DFT results

## AlSc in Pm3̄m, cubic, F bound to the Al vacancy, F coordination: 1 Al + 4 Sc, incl. E_f(V_Al) vs. elemental Al, F source: HF, H₂ released
PBEsol on rescaled r2SCAN geometries results
remark: not checked against measurements
heat of solution without zero-point correction: 0.14 eV
solution energy E_sol with r²SCAN ZPE: 0.07 eV

## ditantalum nitride in P3̄1m, trigonal, Ta-site Al (Al_Ta)
optB86b-vdW on r2SCAN geometries results
remark: not checked against measurements
solution energy of Al relative to bulk Al and bulk Ta: 1.36 eV

## La_i in amorphous Si₃N₄, q = 0, average of the lowest-energy sites of the cells
r2SCAN results
remark: not checked against measurements; a learned potential made the glass; the guest binds to a flaw of the glass in some cells; charge or spin leaves the guest in some cells
solution energy with bulk lanthanum as the reference state: -1.29 eV
solution energy relative to an isolated La atom: -5.22 eV

## rhodium in Fm3̄m, cubic, C bound to a monovacancy, 5 Rh in the C coordination shell, counting the energy to form the vacancy, C chemical potential set by diamond
PBEsol on rescaled r2SCAN geometries results
remark: not checked against measurements
heat of solution without zero-point correction: 2.54 eV

## an extra Na atom in amorphous SiOCN with 11% H, charge +1, Fermi level at mid-gap, mean over cells' lowest sites
HSE06 on r2SCAN geometries results
remark: not checked against measurements; the glass is a bond-switching model; the glass settled further in some cells
solution energy relative to an isolated Na atom: -2.49 eV

## extra Ca atom in OSG (SiCOH) with a CH3:Si ratio of 1:3, charge state +1, EF at midgap, averaged over the lowest-energy site of each cell
r2SCAN+rVV10 on r2SCAN geometries results
remark: not checked against measurements; the glass is a bond-switching model
solution energy with bulk calcium as the reference state: -0.56 eV
solution energy relative to an isolated Ca atom: -2.79 eV

## organosilicate glass (SiCOH) with CH2 as a quarter of its bridges (modelled as Si32C16O48H32), one NO molecule, at one cell's lowest site, centred 2.3 Å from the nearest atom of the undisturbed glass, closest contact N to H 2.57 Å
r2SCAN+rVV10 results
remark: not checked against measurements; the glass is a bond-switching model; the search can miss sites where the gas takes an electron or reacts
incorporation energy E_inc (free-gas reference, negative means bound): -0.32 eV
zero-point vibrational energy (ZPVE) correction to the solution energy: 0.03 eV

## interstitial Sr in a-SiCN:H with 39 at.% H, charge state +2, EF at midgap, averaged over the lowest-energy site of each cell
DD-PBE0 on r2SCAN geometries results
remark: not checked against measurements; the glass is a bond-switching model; the glass settled further in some cells
solution energy relative to an isolated Sr atom: -1.83 eV

## interstitial metal atom, Mg, in organosilicate low-k dielectric (SiCOH) with [CH3]/[Si] = 2/3, charge state +1, EF at midgap, averaged over the lowest-energy site of each cell
DD-PBE0 on r2SCAN geometries results
remark: not checked against measurements; the glass is a bond-switching model
solution energy relative to an isolated Mg atom: -1.02 eV

## glassy Si₂N₂O, one H2 molecule, most favorable site in one cell, center to nearest glass atom 2.46 Å before insertion, shortest contact after insertion 2.21 Å for H–O
PBE0-D3(BJ) on r2SCAN+rVV10 geometries results
remark: not checked against measurements; a learned potential made the glass
incorporation energy E_inc (free-gas reference, negative means bound): -0.02 eV

## amorphous Si4O5N2, one CO molecule, at one cell's lowest site, centred 3.12 Å from the nearest atom of the undisturbed glass, closest contact O to O 2.99 Å
rev-vdW-DF2 on r2SCAN+rVV10 geometries results
remark: not checked against measurements; a learned potential made the glass; for the intact gas, which may also react with the glass
incorporation energy E_inc (free-gas reference, negative means bound): -0.30 eV

## interstitial Be in a-SiCN:H with 39 at.% H, charge state +1, EF at midgap, averaged over the lowest-energy site of each cell
HSE06 on r2SCAN geometries results
remark: not checked against measurements; the glass is a bond-switching model; charge or spin leaves the guest in some cells
solution energy relative to an isolated Be atom: -2.47 eV

## added indium atom in borosilicate glass with B:Si = 4:15, q = 0, average of the lowest-energy sites of the cells
r2SCAN results
remark: not checked against measurements; the glass is a bond-switching model
solution energy with bulk indium as the reference state: 2.02 eV
solution energy relative to an isolated In atom: -0.37 eV

## AlOs in Pm3̄m, cubic, N bound to the Al vacancy, 2 Al and 3 Os around N, one Os hop giving V_Os + Os_Al, vacancy E_f included, relative to N in N₂(g) and removed Al in its elemental phase
RPBE on rescaled r2SCAN geometries results
remark: not checked against measurements
heat of solution without zero-point correction: 3.61 eV
solution energy E_sol with r²SCAN ZPE: 3.65 eV

## Ca interstitial defect in hydrogenated a-C with 36 at.% H, q = 0, average of the lowest-energy sites of the cells
r2SCAN results
remark: not checked against measurements; the glass is a bond-switching model; the glass settled further in some cells; charge or spin leaves the guest in some cells; an electronic state is unsure
solution energy with bulk calcium as the reference state: 0.59 eV
solution energy relative to an isolated Ca atom: -1.51 eV

## Al_i in amorphous Ta₃N₅, charge state +3, EF at midgap, averaged over the lowest-energy site of each cell
r2SCAN+rVV10 on r2SCAN geometries results
remark: not checked against measurements; a learned potential made the glass
solution energy with bulk aluminum as the reference state: -4.08 eV
solution energy relative to an isolated Al atom: -7.82 eV

## interstitial metal atom, Zn, in organosilicate low-k dielectric (SiCOH) with [CH3]/[Si] = 2/3, charge state +2, EF at midgap, averaged over the lowest-energy site of each cell
r2SCAN results
remark: not checked against measurements; the glass is a bond-switching model
solution energy with bulk zinc as the reference state: 3.56 eV
solution energy relative to an isolated Zn atom: 2.09 eV

## ruthenium aluminide in Pm3̄m, cubic, Al-site Sn (Sn_Al)
r2SCAN results
remark: not checked against measurements
solution energy of Sn relative to bulk Sn and bulk Al: 1.23 eV

## zirconium nitride in Fm3̄m, cubic, Zr-site Mo (Mo_Zr)
r2SCAN results
remark: not checked against measurements
solution energy of Mo relative to bulk Mo and bulk Zr: 3.21 eV

## glassy AlN, one H2 molecule, most favorable site in one cell, center to nearest glass atom 2.04 Å before insertion, shortest contact after insertion 2.19 Å for H–N
r2SCAN+rVV10 results
remark: not checked against measurements; a learned potential made the glass; bonds of the glass change; for the intact gas, which may also react with the glass
incorporation energy E_inc (free-gas reference, negative means bound): 0.30 eV
zero-point vibrational energy (ZPVE) correction to the solution energy: 0.15 eV

## cobalt aluminide in Pm3̄m, cubic, C bound to the Co vacancy, C adjacent to 1 Co and 4 Al, including the cost of creating the vacancy, diamond as C source, elemental reservoir for the removed Co
r2SCAN+rVV10 on rescaled r2SCAN geometries results
remark: not checked against measurements; run without spin, though r2SCAN would give the crystal moments
heat of solution without zero-point correction: 4.44 eV

## nickel monosilicide in Pnma, orthorhombic, Si-site Co (Co_Si)
r2SCAN results
remark: not checked against measurements
solution energy of Co relative to bulk Co and bulk Si: 1.47 eV

## tantalum carbide in Fm3̄m, cubic, Ta-site Au (Au_Ta), element-rich limits at μi = μi(pure element) or where a vacancy formation energy reaches zero, other compounds neglected
optB86b-vdW on r2SCAN geometries results
remark: not checked against measurements
defect formation energy of dissolved Au, Ta-rich chemical potentials, bulk Au reference: 6.02 eV
defect formation energy of dissolved Au, C-rich chemical potentials, bulk Au reference: 5.42 eV

## Zn_i in amorphous Al₂O₃, q = 0, average of the lowest-energy sites of the cells
DD-PBE0 on r2SCAN geometries results
remark: not checked against measurements; a learned potential made the glass
solution energy relative to an isolated Zn atom: 0.76 eV